DFT results

B on Si's site next to interstitial Na in α-quartz SiO2 in P3221 (charge 0, C1 symmetry, atom: the defect's B, with 4 O as neighbours) was studied in DFT-r2SCAN, where its ωE (stiffest axis, all other atoms clamped) equals 942 1/cm, its Einstein wavenumber along the intermediate principal axis (all other atoms fixed) equals 824 1/cm and its Einstein wavenumber along the softest principal axis (all other atoms fixed) equals 743 1/cm.